| Formula | Space group | System | Method | Outer atoms move out from slab middle (Bi) [Å] |
|---|---|---|---|---|
| BiOSe (103) | I4/mmm | a half-occupied layer of Bi termination above OSe | DFT-r2SCAN | -0.17 |